* platinum monoboride [R-3m], B-site Cl, substituted fraction x = 1/14: DFT-HSE06 density of states N(E) averaged over approximately E_F ± 0.4 eV 0.167 states/eV per atom
* BaZn2Ge2O7 [Cmcm]: MACE-MPA-0 (machine-learned potential) atomic volume 16 A^3/atom
* AgIrAu10 [P-1]: SevenNet-0 (machine-learned potential) G_Hill 13.95 GPa, E_VRH 40.43 GPa, highest zone-center phonon frequency of the computed cell 141.7 cm⁻¹, mixing enthalpy with respect to C2/m IrAu₅ and C2/m AgAu₅ 14.41 meV per atom, VRH Poisson's ratio 0.449, longitudinal sound velocity v_l (polycrystalline) 2.921 km s⁻¹
* TaCo₂Al₅ [I4/mmm], (100) face, 5.8 Å slab: DFT-r2SCAN workfunction 4.6 eV
* CdC₂N₂S₂ [C2/c]: DFT-PBEsol ΔH_f 0.1 eV atom⁻¹; vs measured: CdC2N2S2 (phase not stated): formation enthalpy 12.43 kcal/mol (298 K)
* MgRh₃B [Amm2], neutral Mg vacancy defect, 30-atom host supercell, chemical potentials taken from the elemental phases: DFT-PBEsol energy of formation 2.4 eV
* Sr₃Li₂AuSn₃ [R32]: DFT-r2SCAN density of states N(E) averaged over approximately E_F ± 0.4 eV 0.289 states/eV per atom
* Ta2CrS5Se [Cm]: DFT-r2SCAN density of states N(E) averaged over approximately E_F ± 0.2 eV 0.357 states/eV per atom, spin polarization ratio near the Fermi energy -100 %, largest local spin magnetic moment μ_spin 2.256 μB
* 4Hb-TaSe2 [P63/mmc], Ge substituting for Se (site 1 of 2), 1 in 24: DFT (LDA) (remark: doubtful: it includes the strain energy of another functional's geometry) substitution energy 2.0 eV
* AuSnSb2 [I-42d], (110) surface, 9.0 Å film: PBEsol+D3(BJ) conduction band minimum below the vacuum level 4.5 eV
* ordered Zr₀.₂Ti₀.₈Se₂ [P-3m1], neutral Se vacancy defect (site 3 of 5), 45 atoms/cell: HSE06+D3(BJ) density of states N(E) averaged over approximately E_F ± 0.4 eV 0.276 states/eV per atom
* ZrAuGa, (11-20)-oriented film, ~9 Å thick, outermost Au replaced by Cu: HSEsol density of states N(E) averaged over approximately E_F ± 0.2 eV 0.560 states/eV per atom
* rubidium hexaiodopalladate [I4/m], (101) face, 6.3 Å slab: DFT-HSE06 computed band-gap energy 1.3 eV
* WMo₃S₆Se₂ [Imm2]: r2SCAN+rVV10 computed largest gap near E_F 0.788 eV, computed occupied-unoccupied gap 0.788 eV
* La2Au4Al3Si [P-4m2], neutral Si-on-Au antisite (site 1 of 3), 30-atom cell, from the pure elements: SevenNet-l3i5 (machine-learned potential) energy of formation 0.4 eV
* Sr₂PdAl [R3m], (11-20) face, 13.1 Å slab: PET-OMat-S (machine-learned potential) surface formation energy 0.5 J m⁻²
* PtNi₅Ga₂ [I4/mmm], Ga-site Al, substituted fraction x = 1/8: DFT-PBEsol cell length a 5.095 angstrom, cell length c 7.226 angstrom, average distance from the dopant site to its 12 nearest neighbors 2.546 angstrom, volumetric strain based on volume per atom -0.113 %
* Hg₂ZnTe₃ [I-4m2], (100) face, 9.0 Å slab: r2SCAN+D3(BJ) computed band-gap energy 1.1 eV
* Ba₂Sr₂Pd [P4/mmm], neutral Sr vacancy defect (10-fold site), 30 atoms/cell: BEEF-vdW density of states N(E) averaged over approximately E_F ± 0.4 eV 0.968 states/eV per atom
* SnZrO₃ [R-3], nanosheet, 1 ML: DFT-HSE06 computed band-gap energy 4.1 eV
* NpIrSn [P-62m], (10-10) face, 19.0 Å slab: DFT (LDA) computed band-gap energy 0.0 eV
* Rh₂Pd [P-3m1], neutral Pd vacancy defect, 27 atoms/cell: DFT-PBEsol density of states N(E) averaged over approximately E_F ± 0.4 eV 1.533 states/eV per atom
* KBaVF₆ [P3m1]: mBJ computed occupied-unoccupied gap 3.908 eV
* hafnium trisulfide [P2₁/m], S-site In (site 1 of 3), 4.17% In doping: RS-DDH largest local spin magnetic moment μ_spin 0.090 μB